DFT results

Q: What does PBE give for TiNbGe2 [Pmm2]?
A: The near-Fermi-level density of states (DOS, window half-width ≈ 0.2 eV) is 0.525 states/eV per atom and the average Fermi velocity is 5.129 10⁵ m/s.